Relaxed structures from a DFT study of these cases:
- MoO2Cl2 adsorbed on a full inhibitor layer of butanethiol (bound by BuSH → C4H9S* + ½ H2; 5.7 per nm²) on bare Ir(111)
- the reaction [C4H9S]* + MoO2Cl2 → Cl* + [C4H9S]MoO2Cl at a full inhibitor layer of butanethiol (bound by BuSH → C4H9S* + ½ H2; 5.7 per nm²) on bare Ir(111)
- MoO2Cl2 adsorbed on a full inhibitor layer of butanethiol (bound by BuSH → C4H9S* + ½ H2; 5.7 per nm²), less one molecule per cell, on bare Ir(111)
- the reaction [C4H9S]* + MoO2Cl2 → Cl* + [C4H9S]MoO2Cl at a full inhibitor layer of butanethiol (bound by BuSH → C4H9S* + ½ H2; 5.7 per nm²), less one molecule per cell, on bare Ir(111)
- the reaction MoO2Cl2 → MoO2Cl* + Cl* at a full inhibitor layer of butanethiol (bound by BuSH → C4H9S* + ½ H2; 5.7 per nm²), less one molecule per cell, on bare Ir(111)

They can include metastable forms and reference structures, such as a clean host or a free molecule. Learned potentials proposed many of the starting structures, and made any amorphous part.

A slab (C36Cl2H81Ir100MoO2S9), relaxed in r2SCAN+rVV10 with the first 50 atoms held:
231
Lattice="13.5546 0 0 -6.7773 11.7386 0 0 0 30" pbc="T T F"
Ir 0 1.565 6
Ir 2.711 1.565 6
Ir 5.422 1.565 6
Ir 8.133 1.565 6
Ir 10.844 1.565 6
Ir -1.355 3.913 6
Ir 1.356 3.913 6
Ir 4.066 3.913 6
Ir 6.777 3.913 6
Ir 9.488 3.913 6
Ir -2.711 6.261 6
Ir 0 6.261 6
Ir 2.711 6.261 6
Ir 5.422 6.261 6
Ir 8.133 6.261 6
Ir -4.066 8.608 6
Ir -1.355 8.608 6
Ir 1.356 8.608 6
Ir 4.066 8.608 6
Ir 6.777 8.608 6
Ir -5.422 10.956 6
Ir -2.711 10.956 6
Ir 0 10.956 6
Ir 2.711 10.956 6
Ir 5.422 10.956 6
Ir 1.355 0.783 8.213
Ir 4.066 0.783 8.213
Ir 6.777 0.783 8.213
Ir 9.488 0.783 8.213
Ir 12.199 0.783 8.213
Ir 0 3.13 8.213
Ir 2.711 3.13 8.213
Ir 5.422 3.13 8.213
Ir 8.133 3.13 8.213
Ir 10.844 3.13 8.213
Ir -1.356 5.478 8.213
Ir 1.355 5.478 8.213
Ir 4.066 5.478 8.213
Ir 6.777 5.478 8.213
Ir 9.488 5.478 8.213
Ir -2.711 7.826 8.213
Ir 0 7.826 8.213
Ir 2.711 7.826 8.213
Ir 5.422 7.826 8.213
Ir 8.133 7.826 8.213
Ir -4.066 10.174 8.213
Ir -1.355 10.174 8.213
Ir 1.355 10.174 8.213
Ir 4.066 10.174 8.213
Ir 6.777 10.174 8.213
Ir 0.008 0.008 10.387
Ir 2.715 0.006 10.384
Ir 5.412 0 10.408
Ir 8.135 0.001 10.404
Ir -1.338 2.33 10.405
Ir 1.344 2.344 10.385
Ir 6.799 2.338 10.383
Ir 9.486 2.335 10.399
Ir 4.07 2.355 10.407
Ir -2.702 4.69 10.389
Ir 0.002 4.693 10.432
Ir 2.718 4.704 10.424
Ir 5.424 4.687 10.41
Ir 8.15 4.689 10.44
Ir -4.063 7.041 10.366
Ir -1.346 7.043 10.371
Ir 1.36 7.042 10.378
Ir 4.084 7.038 10.43
Ir 6.777 7.035 10.386
Ir -5.411 9.386 10.372
Ir -2.707 9.397 10.425
Ir 0 9.39 10.374
Ir 2.708 9.378 10.443
Ir 5.41 9.385 10.422
Ir 4.072 11.737 10.388
Ir 10.835 1.553 12.518
Ir -2.699 6.261 12.518
Ir 6.771 8.623 12.508
Ir -5.396 10.928 12.528
Ir -0.037 10.937 12.52
Ir 2.726 1.523 12.555
Ir 5.383 1.547 12.593
Ir 1.322 3.912 12.569
Ir 4.025 3.918 12.594
Ir 6.814 3.932 12.555
Ir -0.012 6.221 12.616
Ir 5.49 6.25 12.617
Ir 2.72 6.282 12.646
Ir 8.173 6.29 12.624
Ir -4.062 8.612 12.586
Ir -1.358 8.609 12.591
Ir 1.369 8.633 12.603
Ir 2.696 10.943 12.64
Ir 5.433 10.944 12.605
Ir -1.385 3.936 12.66
Ir 9.514 3.925 12.652
Ir 4.05 8.652 12.672
Ir -2.725 10.956 12.693
Ir -0.013 1.537 12.894
Ir 8.146 1.514 12.905
S 6.512 2.496 14.287
S -0.05 7.794 14.314
S 1.332 2.629 14.436
S 10.826 3.585 14.547
S 8.944 7.512 14.528
S 6.396 11.642 14.536
S 9.064 0.244 14.642
O 3.715 4.069 14.623
Cl 5.983 5.837 14.927
S 4.228 8.204 14.943
H 0.004 11.261 14.928
Mo 3.354 5.81 15.031
S -2.535 10.773 14.969
H -2.141 5.773 15.322
H 7.969 9.544 15.272
H 6.789 8.226 15.42
H 1.164 10.058 15.483
C 0.917 11.119 15.521
H 9.71 5.398 15.588
C 7.825 8.515 15.601
H 4.742 2.826 15.728
H 0.269 4.358 15.695
C -2.831 5.02 15.707
O 1.813 5.973 15.721
H 11.704 1.406 15.773
H -1.931 7.866 15.766
H 3.113 0.975 15.907
C 5.717 2.382 15.949
C -0.882 8.123 15.945
C 12.129 0.419 15.965
C 0.521 3.329 15.955
H -0.838 9.21 16.02
H -4.695 11.282 15.954
H 4.529 11.445 15.983
H 5.596 1.307 16.093
H -0.391 2.756 16.119
H 3.178 10.05 16.068
C -3.673 11.639 16.103
C 3.418 9.032 16.359
H 2.494 8.501 16.587
H 7.566 0.969 16.949
H 2.425 3.761 16.861
H 6.371 4.178 16.909
C 0.697 11.622 16.937
C 6.407 3.102 17.084
C 1.497 3.246 17.115
H 8.391 6.201 17.065
H -0.414 6.358 17.075
C 8.219 8.343 17.059
C 12.955 0.34 17.235
H 0.261 1.006 17.173
H 7.461 2.821 17.155
C -2.55 4.685 17.161
C -0.301 7.441 17.159
H 0.774 7.617 17.237
H -4.267 8.572 17.173
H -0.344 11.395 17.196
H 1.767 2.202 17.297
H -1.544 4.276 17.278
H 5.066 8.091 17.345
H 6.595 11.071 17.332
H 10.007 2.78 17.353
Cl 4.115 5.745 17.446
C 4.426 8.959 17.514
H 5.082 9.829 17.469
H -2.854 10.247 17.523
C -3.153 11.303 17.502
H 6.838 6.784 17.608
H 7.681 9.109 17.634
H 4.537 0.138 17.689
H 8.988 4.169 17.677
H -2.548 5.643 17.7
C 7.914 6.982 17.666
C 9.993 3.768 17.834
H 2.637 11.276 17.785
C 1.592 11.06 18.024
H 1.498 9.971 18.054
H 0.72 4.919 18.193
H 11.707 1.687 18.329
H 4.617 2.96 18.26
H -2.089 7.871 18.291
C 5.689 2.779 18.394
C 0.932 3.865 18.39
C -1.002 7.956 18.416
H 11.266 0.009 18.526
C 12.124 0.686 18.465
H -0.798 9.029 18.525
H -5.041 10.985 18.477
H 5.806 1.713 18.621
H -0.025 3.389 18.638
C -4.122 11.549 18.649
H 2.371 0.865 18.676
H 3.059 8.051 18.9
C 3.848 8.809 18.92
C 8.386 6.896 19.11
H 9.472 7.019 19.181
C 10.263 3.645 19.329
H 3.394 9.741 19.261
H 8.121 0.999 19.374
H 2.817 4.282 19.358
H 6.027 4.678 19.356
C 1.248 11.648 19.385
H 11.298 3.354 19.527
C 6.203 3.618 19.553
C 1.884 3.76 19.575
H 8.127 5.938 19.563
H -0.837 6.155 19.611
H 5.329 7.404 19.627
H 7.276 3.473 19.702
C -0.566 7.212 19.67
H 7.929 7.683 19.716
H 0.217 11.412 19.664
C 12.91 0.624 19.767
H 0.202 1.313 19.754
H 2.123 2.719 19.809
H 9.618 2.902 19.803
H 10.096 4.602 19.829
H 0.519 7.265 19.798
C 4.933 8.384 19.901
H 5.765 9.096 19.896
H 6.528 11.358 19.94
H -3.253 10.088 19.993
C -3.517 11.149 19.988
H 1.901 11.262 20.171
H -2.607 11.72 20.192
H 5.698 3.36 20.486
H 1.444 4.207 20.47
H 12.278 0.884 20.619
H -1.033 7.629 20.564
H -4.212 11.326 20.811
H 4.554 8.325 20.923

A slab (C36Cl2H81Ir100MoO2S9), relaxed in r2SCAN+rVV10 with the first 50 atoms held:
231
Lattice="13.5546 0 0 -6.7773 11.7386 0 0 0 30" pbc="T T F"
Ir 0 1.565 6
Ir 2.711 1.565 6
Ir 5.422 1.565 6
Ir 8.133 1.565 6
Ir 10.844 1.565 6
Ir -1.355 3.913 6
Ir 1.356 3.913 6
Ir 4.066 3.913 6
Ir 6.777 3.913 6
Ir 9.488 3.913 6
Ir -2.711 6.261 6
Ir 0 6.261 6
Ir 2.711 6.261 6
Ir 5.422 6.261 6
Ir 8.133 6.261 6
Ir -4.066 8.608 6
Ir -1.355 8.608 6
Ir 1.356 8.608 6
Ir 4.066 8.608 6
Ir 6.777 8.608 6
Ir -5.422 10.956 6
Ir -2.711 10.956 6
Ir 0 10.956 6
Ir 2.711 10.956 6
Ir 5.422 10.956 6
Ir 1.355 0.783 8.213
Ir 4.066 0.783 8.213
Ir 6.777 0.783 8.213
Ir 9.488 0.783 8.213
Ir 12.199 0.783 8.213
Ir 0 3.13 8.213
Ir 2.711 3.13 8.213
Ir 5.422 3.13 8.213
Ir 8.133 3.13 8.213
Ir 10.844 3.13 8.213
Ir -1.356 5.478 8.213
Ir 1.355 5.478 8.213
Ir 4.066 5.478 8.213
Ir 6.777 5.478 8.213
Ir 9.488 5.478 8.213
Ir -2.711 7.826 8.213
Ir 0 7.826 8.213
Ir 2.711 7.826 8.213
Ir 5.422 7.826 8.213
Ir 8.133 7.826 8.213
Ir -4.066 10.174 8.213
Ir -1.355 10.174 8.213
Ir 1.355 10.174 8.213
Ir 4.066 10.174 8.213
Ir 6.777 10.174 8.213
Ir -2.709 4.691 10.348
Ir 8.137 -0.001 10.387
Ir 10.85 0.001 10.397
Ir 1.347 2.336 10.397
Ir 4.066 2.344 10.397
Ir 6.776 2.337 10.376
Ir 9.496 2.349 10.392
Ir 12.194 2.347 10.432
Ir -0.004 4.693 10.425
Ir 2.71 4.703 10.384
Ir 5.426 4.686 10.414
Ir 8.135 4.699 10.426
Ir -4.053 7.037 10.393
Ir -1.359 7.043 10.404
Ir 1.354 7.045 10.392
Ir 4.065 7.044 10.357
Ir 6.775 7.028 10.396
Ir -5.406 9.402 10.403
Ir -2.71 9.385 10.439
Ir 0.004 9.409 10.405
Ir 2.715 9.386 10.386
Ir 5.427 9.395 10.412
Ir -6.754 11.728 10.383
Ir -4.052 11.735 10.439
Ir 5.435 0.004 10.474
Ir 8.142 1.557 12.514
Ir 1.366 8.639 12.528
Ir 6.76 8.61 12.524
Ir 10.788 1.54 12.596
Ir -0.008 1.584 12.589
Ir 2.709 1.577 12.601
Ir -1.317 3.892 12.614
Ir 1.344 3.934 12.579
Ir 4.045 3.936 12.56
Ir 6.786 3.913 12.613
Ir 9.463 3.892 12.578
Ir -2.703 6.248 12.562
Ir 0.007 6.251 12.641
Ir 2.699 6.272 12.595
Ir 5.446 6.25 12.608
Ir 8.09 6.256 12.632
Ir -4.09 8.552 12.62
Ir -1.336 8.598 12.611
Ir 4.076 8.621 12.615
Ir 5.433 10.923 12.568
Ir -2.677 10.968 12.635
Ir 5.424 1.595 12.657
Ir 2.734 10.918 12.659
Ir 0.02 10.973 12.695
Ir -5.343 10.938 12.998
S 13.386 0.149 14.298
S 10.828 4.603 14.254
S 4.045 6.985 14.28
S 2.586 3.191 14.411
S 6.422 2.734 14.537
S 8.771 7.345 14.547
S -0.286 7.691 14.455
S -3.679 10.545 14.646
S 0.599 11.457 14.896
Cl 10.394 1.314 14.952
Mo 3.07 10.436 15.197
H 6.528 7.984 15.335
O 4.727 10.022 15.421
H 0.443 3.4 15.531
H 4.689 4.142 15.478
H -2.311 6.826 15.466
H 1.344 4.909 15.556
O 2.177 9.042 15.592
C 7.55 8.126 15.691
H 7.763 9.198 15.683
H 4.243 0.582 15.81
C 1.417 3.839 15.757
C 5.682 3.852 15.808
H 6.328 4.736 15.786
C -1.535 7.508 15.803
H -1.341 10.442 15.826
H 2.504 0.814 15.889
H 2.323 6.873 15.875
H -1.996 8.496 15.875
C 3.292 0.072 15.98
C -0.122 0.833 16.019
H 0.806 1.399 16.035
H 12.595 1.53 15.963
H 3.452 5.494 16.006
C 3.369 6.578 15.96
C 10.711 4.285 16.083
H 8.668 4.915 16.092
H 8.888 3.173 16.17
H 11.309 3.387 16.243
C -0.329 10.591 16.198
H 0.146 9.618 16.321
C 9.275 4.125 16.544
H -2.349 5.136 16.55
H 4.276 8.309 16.85
H -0.513 6.07 17.023
H 5.712 10.917 17.006
C 1.935 3.52 17.141
H 7.385 6.495 17.088
C -0.877 7.1 17.104
C 4.057 7.273 17.112
C 7.806 7.507 17.063
H 4.904 2.405 17.19
C 5.683 3.175 17.167
H 8.889 7.38 17.195
H -4.346 10.298 17.239
C 6.508 11.637 17.192
H 2.033 2.439 17.275
H 6.633 2.648 17.313
H 2.946 3.919 17.257
H 5.01 6.78 17.329
H 0.007 7.721 17.288
C -3.537 11.034 17.294
H -6.124 11.077 17.341
H 7.353 0.359 17.44
H -2.627 10.441 17.401
Cl 2.987 11.304 17.477
C -0.262 11.4 17.496
H 5.619 0.275 17.607
H 0.027 3.704 18.126
C 9.16 4.189 18.07
H 0.986 5.171 18.133
H -2.721 6.61 18.107
H 2.213 7.748 18.075
H 6.207 8.513 18.122
C 1.048 4.086 18.246
H 4.514 4.663 18.219
C 7.274 8.312 18.242
H 11.998 1.223 18.262
H 8.116 4.011 18.336
C 5.475 4.15 18.323
H 6.233 4.939 18.264
C -1.836 7.229 18.284
C 3.15 7.246 18.341
H -2.203 8.26 18.33
H 7.759 9.29 18.25
C 12.944 0.707 18.443
H 9.859 2.169 18.438
H 9.387 5.204 18.414
C 3.048 0.15 18.542
H 2.078 0.652 18.489
H 3.801 0.945 18.572
H 0.144 1.483 18.613
H 2.891 6.21 18.589
H 0.824 9.907 18.572
H 11.102 3.404 18.665
C -0.06 10.533 18.733
C 10.039 3.184 18.802
H -0.908 9.851 18.861
H 3.98 8.973 19.331
H 5.26 10.818 19.527
C 1.575 3.753 19.636
H -0.924 5.782 19.616
H 7.062 6.637 19.612
C -1.196 6.84 19.61
C 7.545 7.617 19.569
C 3.766 7.926 19.554
C 5.548 3.465 19.68
H 8.618 7.457 19.713
C 6.036 11.57 19.68
H 1.661 2.673 19.783
H 4.771 2.702 19.776
H 6.512 2.968 19.816
H 2.569 4.183 19.788
H -0.286 7.42 19.788
H -4.387 10.248 19.801
C -3.656 11.06 19.819
H 7.801 0.264 19.878
H 9.842 3.202 19.876
H 4.699 7.44 19.85
H -2.669 10.612 19.94
H 6.972 11.051 19.902
C 0.135 11.374 19.986
H 6.057 0.294 20.161
H 0.92 4.146 20.416
H -1.875 7.013 20.447
H 3.088 7.897 20.409
H 7.177 8.207 20.411
H 5.416 4.177 20.497
H 12.542 0.423 20.557
H -3.857 11.67 20.702
H 0.267 10.753 20.875

A slab (C32ClH72Ir100S8), relaxed in r2SCAN+rVV10 with the first 50 atoms held:
213
Lattice="13.5546 0 0 -6.7773 11.7386 0 0 0 30" pbc="T T F"
Ir 0 1.565 6
Ir 2.711 1.565 6
Ir 5.422 1.565 6
Ir 8.133 1.565 6
Ir 10.844 1.565 6
Ir -1.355 3.913 6
Ir 1.356 3.913 6
Ir 4.066 3.913 6
Ir 6.777 3.913 6
Ir 9.488 3.913 6
Ir -2.711 6.261 6
Ir 0 6.261 6
Ir 2.711 6.261 6
Ir 5.422 6.261 6
Ir 8.133 6.261 6
Ir -4.066 8.608 6
Ir -1.355 8.608 6
Ir 1.356 8.608 6
Ir 4.066 8.608 6
Ir 6.777 8.608 6
Ir -5.422 10.956 6
Ir -2.711 10.956 6
Ir 0 10.956 6
Ir 2.711 10.956 6
Ir 5.422 10.956 6
Ir 1.355 0.783 8.213
Ir 4.066 0.783 8.213
Ir 6.777 0.783 8.213
Ir 9.488 0.783 8.213
Ir 12.199 0.783 8.213
Ir 0 3.13 8.213
Ir 2.711 3.13 8.213
Ir 5.422 3.13 8.213
Ir 8.133 3.13 8.213
Ir 10.844 3.13 8.213
Ir -1.356 5.478 8.213
Ir 1.355 5.478 8.213
Ir 4.066 5.478 8.213
Ir 6.777 5.478 8.213
Ir 9.488 5.478 8.213
Ir -2.711 7.826 8.213
Ir 0 7.826 8.213
Ir 2.711 7.826 8.213
Ir 5.422 7.826 8.213
Ir 8.133 7.826 8.213
Ir -4.066 10.174 8.213
Ir -1.355 10.174 8.213
Ir 1.355 10.174 8.213
Ir 4.066 10.174 8.213
Ir 6.777 10.174 8.213
Ir 10.843 4.689 10.349
Ir 5.409 0.011 10.43
Ir 8.126 0.003 10.376
Ir 10.85 0.004 10.392
Ir 1.346 2.332 10.397
Ir 4.064 2.346 10.401
Ir 6.771 2.348 10.37
Ir 12.192 2.344 10.433
Ir 9.496 2.356 10.401
Ir 0.001 4.693 10.424
Ir 2.716 4.702 10.389
Ir 5.428 4.686 10.423
Ir 8.132 4.697 10.439
Ir -4.054 7.035 10.394
Ir -1.358 7.036 10.396
Ir 1.357 7.033 10.388
Ir 4.066 7.041 10.358
Ir 6.776 7.028 10.403
Ir -5.411 9.401 10.401
Ir -2.716 9.379 10.43
Ir -0.002 9.386 10.372
Ir 2.708 9.378 10.402
Ir 5.426 9.393 10.419
Ir -6.756 11.729 10.384
Ir -4.064 11.737 10.435
Ir 8.138 1.526 12.532
Ir 6.761 8.618 12.528
Ir 2.697 10.948 12.543
Ir 0.003 10.98 12.546
Ir 10.782 1.539 12.619
Ir -0.011 1.574 12.592
Ir 2.715 1.577 12.595
Ir -1.308 3.885 12.61
Ir 1.354 3.926 12.575
Ir 4.054 3.937 12.577
Ir 6.784 3.903 12.633
Ir 9.465 3.894 12.58
Ir 0.018 6.23 12.612
Ir -2.69 6.256 12.569
Ir 2.718 6.27 12.591
Ir 5.453 6.257 12.612
Ir 8.101 6.261 12.647
Ir -4.082 8.559 12.617
Ir -1.332 8.611 12.584
Ir 4.056 8.649 12.633
Ir 1.362 8.689 12.594
Ir 5.384 10.917 12.591
Ir -2.656 10.962 12.631
Ir 5.434 1.557 12.673
Ir -5.339 10.944 13.005
S 10.859 4.647 14.22
S 13.349 0.113 14.28
S 4.032 7.064 14.288
S -0.007 7.803 14.345
S 2.573 3.213 14.418
S 6.54 2.562 14.495
S 8.87 7.335 14.549
S -3.665 10.593 14.649
Cl 10.296 1.298 14.984
H 6.644 7.994 15.342
H 4.077 0.919 15.495
H 0.421 3.416 15.511
H 1.297 4.94 15.534
H -2.11 7.822 15.516
H 4.708 3.624 15.703
C 1.387 3.871 15.742
C 7.665 8.102 15.717
H 7.919 9.164 15.745
H 6.229 4.533 15.799
C -1.115 8.178 15.802
C 3.355 0.204 15.889
C 5.78 3.539 15.885
H 2.278 7.238 15.878
H -1.139 9.268 15.85
H 2.401 0.713 16.006
C -0.195 0.767 15.993
H 0.691 1.397 16.045
H 12.465 1.396 15.976
H 3.217 5.733 16.046
C 3.285 6.819 15.962
C 10.84 4.561 16.064
H 9.121 3.312 16.235
H 8.764 5.029 16.157
H -2.006 3.767 16.31
H -2.327 5.527 16.396
C 9.445 4.294 16.59
H -0.472 6.457 16.9
H 5.754 10.74 16.895
H 4.202 8.487 16.97
C 1.891 3.568 17.135
H 7.333 6.496 17.128
H 5.084 6.967 17.119
H 8.951 7.151 17.145
C 4.08 7.406 17.107
C 7.894 7.437 17.074
C -0.603 7.531 17.07
C 6.526 11.488 17.106
C 6.106 2.878 17.213
H -6.075 10.956 17.173
H -1.896 11.135 17.184
C -2.982 11.287 17.196
H 5.62 1.897 17.264
H 1.992 2.487 17.274
H 7.182 2.684 17.273
H 2.901 3.973 17.255
H 0.387 7.928 17.32
H -3.423 10.282 17.265
H -2.575 7.488 17.93
H -0.03 3.763 18.086
C 9.406 4.36 18.117
H 0.936 5.224 18.114
C 0.992 4.137 18.227
C -1.557 7.751 18.243
H 8.141 9.236 18.206
H 6.138 4.724 18.318
C 7.564 8.309 18.276
H 6.511 8.604 18.252
C 3.394 0.334 18.44
H 2.304 0.454 18.443
C 12.999 0.472 18.419
H 11.991 0.894 18.353
H 3.807 1.348 18.396
H 9.714 2.24 18.445
C 5.678 3.731 18.405
H 4.597 3.901 18.366
H 8.36 4.378 18.438
C 3.373 7.11 18.43
H 2.388 7.589 18.422
H 0.124 1.327 18.518
H 9.838 5.308 18.458
H 3.187 6.033 18.492
H -1.586 8.817 18.49
H 11.19 3.194 18.563
C 10.121 3.195 18.79
H -1.228 5.865 19.261
C -1.175 6.937 19.472
C 1.487 3.789 19.625
C 7.891 7.617 19.593
H 4.353 8.631 19.627
H 5.669 10.47 19.588
C 6.045 3.103 19.742
H 7.382 6.652 19.673
H 5.116 7.043 19.712
H 8.964 7.422 19.67
C 4.155 7.557 19.655
C 6.339 11.329 19.653
C -2.944 11.385 19.725
H 1.524 2.706 19.773
H 7.124 2.94 19.816
H 2.498 4.174 19.788
H -0.152 7.159 19.789
H -3.372 10.379 19.793
H -6.2 10.944 19.771
H -1.856 11.282 19.764
H 5.558 2.133 19.864
H 10.019 3.238 19.877
H -1.838 7.145 20.314
H 0.841 4.211 20.397
H 7.596 8.225 20.451
H 12.861 0.146 20.558
H 3.518 0.203 20.609
H 5.744 3.736 20.58
H 3.607 7.344 20.575

A slab (C32Cl2H72Ir100MoO2S8), relaxed in r2SCAN+rVV10 with the first 50 atoms held:
217
Lattice="13.5546 0 0 -6.7773 11.7386 0 0 0 27.5" pbc="T T F"
Ir 0 1.565 6
Ir 2.711 1.565 6
Ir 5.422 1.565 6
Ir 8.133 1.565 6
Ir 10.844 1.565 6
Ir -1.355 3.913 6
Ir 1.356 3.913 6
Ir 4.066 3.913 6
Ir 6.777 3.913 6
Ir 9.488 3.913 6
Ir -2.711 6.261 6
Ir 0 6.261 6
Ir 2.711 6.261 6
Ir 5.422 6.261 6
Ir 8.133 6.261 6
Ir -4.066 8.608 6
Ir -1.355 8.608 6
Ir 1.356 8.608 6
Ir 4.066 8.608 6
Ir 6.777 8.608 6
Ir -5.422 10.956 6
Ir -2.711 10.956 6
Ir 0 10.956 6
Ir 2.711 10.956 6
Ir 5.422 10.956 6
Ir 1.355 0.783 8.213
Ir 4.066 0.783 8.213
Ir 6.777 0.783 8.213
Ir 9.488 0.783 8.213
Ir 12.199 0.783 8.213
Ir 0 3.13 8.213
Ir 2.711 3.13 8.213
Ir 5.422 3.13 8.213
Ir 8.133 3.13 8.213
Ir 10.844 3.13 8.213
Ir -1.356 5.478 8.213
Ir 1.355 5.478 8.213
Ir 4.066 5.478 8.213
Ir 6.777 5.478 8.213
Ir 9.488 5.478 8.213
Ir -2.711 7.826 8.213
Ir 0 7.826 8.213
Ir 2.711 7.826 8.213
Ir 5.422 7.826 8.213
Ir 8.133 7.826 8.213
Ir -4.066 10.174 8.213
Ir -1.355 10.174 8.213
Ir 1.355 10.174 8.213
Ir 4.066 10.174 8.213
Ir 6.777 10.174 8.213
Ir 0.005 0.002 10.379
Ir 2.711 0.01 10.413
Ir 5.419 0.018 10.412
Ir 10.854 0.003 10.416
Ir -1.347 2.349 10.389
Ir 1.343 2.349 10.43
Ir 4.066 2.344 10.391
Ir 6.788 2.345 10.411
Ir 9.489 2.344 10.385
Ir -2.705 4.696 10.379
Ir 0.003 4.699 10.441
Ir 2.715 4.704 10.404
Ir 5.432 4.683 10.397
Ir 8.133 4.696 10.44
Ir -4.066 7.043 10.381
Ir -1.349 7.046 10.389
Ir 1.361 7.04 10.391
Ir 4.069 7.048 10.375
Ir 6.785 7.034 10.375
Ir -5.407 9.393 10.386
Ir -2.71 9.385 10.441
Ir 0 9.386 10.381
Ir 2.724 9.398 10.409
Ir 5.421 9.392 10.406
Ir 1.361 11.735 10.386
Ir 4.082 3.952 12.53
Ir 5.457 6.249 12.546
Ir -2.715 6.258 12.52
Ir 6.76 8.615 12.506
Ir 1.351 8.652 12.519
Ir -0.044 10.933 12.537
Ir -0.011 1.537 12.635
Ir 8.129 1.495 12.598
Ir 10.834 1.568 12.553
Ir 1.34 3.936 12.628
Ir 6.794 3.916 12.644
Ir 9.49 3.927 12.585
Ir -1.324 3.971 12.62
Ir 0.008 6.274 12.643
Ir 2.725 6.275 12.626
Ir 8.135 6.265 12.649
Ir 4.08 8.619 12.645
Ir -5.383 10.943 12.561
Ir 5.439 10.929 12.611
Ir -2.71 10.968 12.58
Ir 2.704 1.547 12.657
Ir 5.419 1.561 12.683
Ir -4.073 8.62 12.672
Ir -1.371 8.605 12.675
Ir 2.684 10.93 12.653
S 10.837 3.192 14.324
S 2.434 3.023 14.424
S 3.802 7.2 14.437
S 13.239 0.068 14.473
S 8.864 0.385 14.534
S -0.416 7.563 14.538
S 6.309 2.718 14.559
S 8.767 7.431 14.564
H 6.93 8.98 14.969
H -2.49 6.448 15.081
H 4.923 4.535 15.434
H 0.599 10.368 15.367
H 6.679 0.254 15.543
H 0.31 2.725 15.541
H 6.57 7.325 15.502
C 7.329 8.113 15.509
H 11.299 0.976 15.612
H -1.052 5.574 15.639
C -1.536 6.555 15.606
H 2.274 8.695 15.596
H 9.562 4.725 15.667
H 4.608 10.956 15.684
C 0.813 11.401 15.653
C 11.959 0.137 15.827
H 9.021 3.041 15.836
C 5.317 3.599 15.836
C 1.346 2.683 15.887
C 9.896 3.7 15.853
C 2.833 7.805 15.892
H 4.486 2.939 16.089
H 2.127 7.002 16.118
H 1.58 1.661 16.198
Cl -2.726 10.785 16.267
H 1.395 4.701 16.618
H 7.092 4.404 16.765
H -2.148 8.145 16.925
C 7.758 8.482 16.919
H 4.363 8.966 16.87
H -4.948 9.171 16.873
C 1.662 3.698 16.973
C 6.219 3.802 17.045
C -1.71 7.143 16.993
H 4.561 7.235 17.023
C 3.81 8.034 17.035
C 1.412 11.526 17.047
C 10.724 3.554 17.11
H -2 4.266 17.088
H 2.285 10.868 17.125
C 12.607 0.204 17.19
H 8.575 0.809 17.171
H 11.173 2.558 17.151
H 2.739 3.707 17.157
H 8.83 6.653 17.237
H -0.437 1.162 17.318
H 0.275 7.894 17.334
H 6.609 11.181 17.267
H 6.6 2.824 17.368
H 6.937 9.036 17.394
H -2.445 6.524 17.526
H 0.072 6.194 17.703
C -0.413 7.175 17.792
C 8.1 7.269 17.774
H 5.234 5.49 17.95
H 7.201 6.653 17.884
H 6.37 0.185 18.096
H 0.035 10.223 18.082
Mo 3.481 0.021 18.243
O 4.029 1.628 18.239
H -0.131 3.521 18.165
C 5.483 4.456 18.212
H 4.312 10.794 18.194
C 0.443 11.235 18.182
C 11.608 0.011 18.328
H 10.825 0.776 18.277
C 0.949 3.385 18.289
H 9.381 4.757 18.283
H 9.084 3.039 18.405
C 9.883 3.787 18.362
H 4.535 3.937 18.365
C 3.138 8.04 18.404
O -4.979 11.706 18.403
H 1.101 2.329 18.529
H 2.557 7.117 18.507
H 2.413 8.86 18.461
H -3.976 8.218 19.042
C 8.65 7.649 19.14
H 1.349 5.303 19.24
C -0.62 7.514 19.259
C 1.455 4.236 19.447
H 7.253 4.906 19.395
H -1.098 8.488 19.372
C 6.284 4.413 19.505
H 4.84 7.294 19.515
C 4.146 8.138 19.541
H 4.738 9.053 19.472
C 1.103 11.415 19.543
C 10.716 3.739 19.635
H 2.512 4.036 19.635
H -2.056 4.503 19.617
C 12.282 0.044 19.693
H 8.245 0.701 19.662
H 11.206 2.769 19.749
H -1.262 6.776 19.747
H 7.94 8.271 19.692
H 1.963 10.748 19.656
H 12.799 0.994 19.85
H 6.471 3.377 19.802
H 8.866 6.769 19.75
H 0.327 7.544 19.803
H 6.259 10.997 19.776
Cl -2.453 10.661 20.05
H 5.751 4.902 20.323
H 0.904 4.022 20.366
H 0.407 11.208 20.356
H 10.101 3.911 20.521
H 3.653 8.135 20.515
H 4.78 11.651 20.499
